1. RhNb (#51), Ni at the Rh position (Ni_Rh) (site 2 of 2), 1 in 12: r²SCAN+rVV10 (remark: doubtful: it includes the strain energy of another functional's geometry) substitution energy 0.68 eV
2. La2TiIr4Ge3 (C222), Cu substituting for Ir (site 1 of 3), 1 in 12: MACE-MPA-0 (machine-learned potential) substitution energy 1.00 eV
3. Mo2Ta2CN (#164), O at the C position (O_C), 1 in 4: HSE substitution energy -0.43 eV
4. CrBa3N3 (#176), O at the N position (O_N), 1 in 12: MS1 (remark: doubtful: it includes the strain energy of another functional's geometry) substitution energy -2.78 eV
5. BeAs2 (#15), Sb at the As position (Sb_As) (site 2 of 5), 1 in 16: r²SCAN substitution energy 0.50 eV
6. Pt4Co (#12), Al at the Pt position (Al_Pt), 1 in 24: MACE-MPA-0 (machine-learned potential) substitution energy -2.26 eV
7. alpha-iron disilicide, Sb at the Fe position (Sb_Fe), 1 in 8: GGA-PBEsol substitution energy 6.98 eV
8. Zr5Te6 (#164), Br at the Te position (Br_Te) (site 3 of 3), 1 in 18: optB86b-vdW (remark: doubtful: it includes the strain energy of another functional's geometry) substitution energy -0.01 eV